Simulation summary

Task: estimate the PBE+D3(BJ) result for Mo2S3Te [Imm2, #44] (under an applied pressure of 4 GPa).
Answer: orientationally averaged effective hole mass (harmonic average) 2.581 mₑ

Task: estimate the r²SCAN+rVV10 result for Pb3SeO6 [Cmcm, #63] (under an applied pressure of 1.5 GPa) (remark: doubtful).
Answer: orientationally averaged effective hole mass (harmonic average) 2.766 mₑ

Task: estimate the DFT (PBEsol) result for RuCoNiSi6 [I4mm, #107].
Answer: a 3.790 Å, unit cell dimension c 16.75 Å, calculated density 5.346 g/cm3 and mean nearest-neighbor separation 2.322 Å

In experiments on ZnO (wurtzite, P63mc), the band gap is 3.37 eV (bulk).
Q: What does HSE06@PBE give for ZnO (zinc oxide) [P6_3mc, #186]?
A: The calculated minimum vertical band gap is 2.380 eV.